{"formula": "monoclinic LiCdInSe3", "sg": "Cm", "case": "(010) biaxial strain, ε = +1%", "xc": "PBEsol+D3(BJ)", "remark": "doubtful", "hole mass (harmonic mean over directions) [m_e]": 0.386}
{"formula": "tetragonal carbon diselenide", "sg": "P4_2/mnm", "xc": "mTASK", "remark": "doubtful", "hole mass (harmonic mean over directions) [m_e]": 1.303}
{"formula": "tetragonal Pb4Hf3O10", "sg": "I4/mmm", "xc": "mBJ", "hole mass (harmonic mean over directions) [m_e]": 0.710}
{"formula": "Sr3GeO", "sg": "Pnma", "case": "-0.75% biaxial strain in the (001) plane", "xc": "DFT-r2SCAN", "hole mass (harmonic mean over directions) [m_e]": 0.183, "energy relative to the unstrained cell [meV/atom]": 0.989, "mean in-plane stress, positive in tension [GPa]": -0.730}
{"formula": "monoclinic Ca3MgTe4O16", "sg": "C2", "xc": "mBJ", "remark": "doubtful", "hole mass (harmonic mean over directions) [m_e]": 3.572}
{"formula": "tetragonal Ba2CdO3", "sg": "I4/mmm", "case": "in the unit cell of Sr2CdO3", "xc": "TASK", "remark": "doubtful", "hole mass (harmonic mean over directions) [m_e]": 0.878}
{"formula": "monoclinic Sr2ZrSnO6", "sg": "C2/m", "xc": "DFT-HSE06", "remark": "doubtful", "hole mass (harmonic mean over directions) [m_e]": 1.944}
{"formula": "tetragonal Mg2ZrTiO6", "sg": "P4/mmm", "xc": "WC", "remark": "doubtful", "hole mass (harmonic mean over directions) [m_e]": 1.669}